Crystal  Symmetry  Case  Theory  Remark  Result
LaF3(0001)  -  reaction La* + 3 F* + 3 H2O(g) → La vacancy + La(OH)3(g) + 3 HF(g) at a top La atom (originally bonded to 9 F), 1.33 nm² cell  r2SCAN+rVV10  this method missed its lab check on which materials etch  overall reaction energy, normalised to the number of atoms removed 8.51 eV
the gas-phase ion-pair formation e⁻ + Si(OMe)3(dmae) → Si(OMe)3⁻ + dmae⁺ (rearranged) + e⁻  -  dmae: 2-dimethylaminoethoxo  PBE0-D3(BJ)//ωB97X-D3(BJ)  not checked against measurements  0 K thermochemical limit for the reaction 8.55 eV
amorphous SiO2 with 2.1 OSiMe3 and 2.1 OH per nm²  -  O atom (in C4H8O; bonded to C, and to Si of the surface) of reacted butanal (turned into C5H11O (with CH3 from the slab, on Si)), coverage 0.69 per nm²  r2SCAN on r2SCAN+rVV10 geometries  one small patch, and a learned potential made the glass; the surface is metastable, as it has a lower form; other products may be lower  ground-state QTAIM charge of O -1.40 e; QTAIM charge of O in the presence of the core hole, including the hole's charge -0.80 e; increase in the adsorbate's Bader electron population with the core hole (an overestimate of the charge transfer) 0.34
amorphous In-Zn oxide (In:Zn = 2:1)  -  O atom (bonded to 3 In and 1 Zn at 1.98 to 2.27 Å), defect-free, quenched sample 6  DFT-r2SCAN  such values missed their lab check; a learned potential made the glass  ¹⁷O QCC (C_Q) -3.03 MHz; η (EFG) 0.06
monoclinic ZrO2  P21/c  Mn on Zr's site, charge -1, spin 2, about C1 symmetry, nucleus: O with 3 Zr at 2.07 to 2.13 Å, 2.78 Å from the atom with the most spin  PBEsol on HSE06 geometries  -  ¹⁷O A_iso -2.05 MHz; electron–nuclear dipolar coupling constant T for ¹⁷O (A∥ = A_iso + 2T) -0.98 MHz; ¹⁷O C_Q 1.66 MHz; Voronoi atomic spin population ρ 0.018 electrons
protonolysis reaction AlH(CH3)(OH)(g) + H2O(g) → AlH(OH)2(g) + CH4(g)  -  -  ωB97X-D3(BJ)  -  distance between the newly bonded Al and O atoms in the first product 1.70 angstrom; Al–O Mayer bond order in the first product (new bond) 1.20; q_Hirshfeld(Al) in product 1 0.64 e; d(H–C) of the new bond in the second product 1.10 angstrom; Mayer bond order of the new H-C bond in the second product 1.00
a Si dangling bond (backed by two Si and one O) near the interface of Al2O3 on Si(001)  -  0.6 Å into the Si from interface 2, the lower (001) face of Si against Al2O3, total charge 0, reaction: Si-F + H2O → Si-OH + HF  RPBE  one path at one site in one model; an end point may not be fully relaxed; not checked against measurements  E_a (forward) 1.83 eV
hydroxylated monoclinic HfO2(-111), with 2.3 terminal OH and 2.3 bridging OH per nm²  -  Cl atom (in Cl3Ge; bonded to Ge, and to Hf of the surface; one of 2 alike) of reacted GeCl4 (split into Cl3Ge (on Hf and O) and Cl (on Hf)), coverage 0.76 per nm²  HSE06 ΔSCF on r2SCAN+rVV10 geometries  its lab check passed, but had no case like this; other products may be lower  BE(Cl 2p3/2) relative to E_vac of the surface prior to adsorption (single-line experimental calibration) 203.76 eV
non-centrosymmetric orthorhombic Pca21 ZrO2 with S on 1.56% of the anion positions  -  Zr32O63S periodic cell, no epitaxial constraint, relaxed lattice  DFT-r2SCAN  not checked against measurements  a lattice parameter 5.303 angstrom; b-axis lattice parameter 5.090 angstrom; cell parameter c 5.106 angstrom
Zr on B's site in free-standing monolayer h-BN  -  -  r2SCAN+rVV10  such values missed their lab check  (+1/0) charge transition level above the VBM 1.55 eV; charge-state transition energy E(+1/0) on the absolute vacuum scale -4.49 eV
AlN(10-10) with one NH2 on each surface Al atom and one H on each surface N atom  -  O atom (in C3H10AlN2O; bonded to C and Al; accepting 2 H bonds from N) of the adsorbed product of the step N-AlMe(OiPr)* + N2H4 → N-Al(OiPr)(NHNH2)* + CH4 (earlier: AlMe2(OiPr) monomer binds at N-H and loses Me as CH4), θ = 1.08 nm⁻²  r2SCAN ΔSCF on r2SCAN+rVV10 geometries  its lab check passed, but had no case like this; the product may have lower forms  BE(O 1s) relative to E_vac of the surface prior to adsorption (single-line experimental calibration) 535.18 eV
Mo(NH3)P(PF3)2 adsorbed on Mo/N-terminated β-Mo2N(001)  -  -  rev-vdW-DF2  -  closest Mo(ads)–N(surf) contact 2.07 angstrom; shortest bond from adsorbate Mo to surface Mo 2.79 angstrom; closest F(ads)–Mo(surf) contact 2.40 angstrom; closest P(ads)–Mo(surf) contact 2.51 angstrom; max. Mo-P bond length (adsorbate) 2.63 angstrom; max. F-P bond length (adsorbate) 1.69 angstrom
aqueous Al-Sb scission with H3PO4 as the etching species (AlCl2(H2O)-SbH2 cluster for AlSb)  -  3 additional explicit waters, etchant concentration 1 mol/L, via initial coordination of the entering group to the metal  ωB97M-V/SMD//B3LYP-D4  this method missed its lab check; includes the metal's uptake of water; the metal may hold too few waters  ΔG of the reactant complex vs. separated reactants (25 °C) 6.5 kJ mol⁻¹; first transition-state free energy with respect to infinitely separated reactants (aluminum–oxygen bond formation and hydrogen transfer, 25 °C) 24.8 kJ mol⁻¹; G_rel of the intermediate after coordination of a new non-water ligand to the metal and before bond cleavage (25 °C, reference: separated reactants) -24.8 kJ mol⁻¹; G_rel of the second TS (Al–Sb bond rupture with 2 H transfers, 25 °C, isolated reactants = 0) 8.4 kJ mol⁻¹; ΔG of the product complex vs. separated reactants (25 °C) -117.0 kJ mol⁻¹
a-In–Ga–Zn–O with cation ratio In:Ga:Zn = 3:2:1  -  Zn atom (neighbours O at 1.97, 2.02, 2.05, 2.14 and 2.16 Å; nearest metal In at 2.84 Å), defect-free, melt-quenched sample 4  LAK ΔSCF on r2SCAN geometries  not checked against measurements; a learned potential made the glass  XPS chemical shift ΔE_b of the Zn 2p level relative to its mean in the defect-free film -0.02 eV
hafnon (hafnium(IV) silicate)  -  Hf-site Co, charge -1, spin 2, about C2v symmetry, nucleus: Hf with 8 O at 2.10 to 2.28 Å, 3.49 Å from the atom with the most spin, mean of 2 alike  r2SCAN on HSE06 geometries  -  Voronoi atomic spin population ρ 0.002 electrons
Si(100)-(2×1):H with H–Si–Si–H dimers  -  C atom (in C8H18N2Ni; bonded to 3 H and C; C-C 1.50 Å) of the adsorbed product of the step Si-H* + Ni(iPr-amd)2 → Si-Ni(iPr-amd)* + HiPr-amd (iPr-amd = N,N'-diisopropylacetamidinato), θ = 0.85 nm⁻²  r2SCAN ΔSCF on r2SCAN+rVV10 geometries  its lab check passed, but had no case like this; the product may have lower forms  BE(C 1s) relative to E_vac of the surface prior to adsorption (single-line experimental calibration) 290.49 eV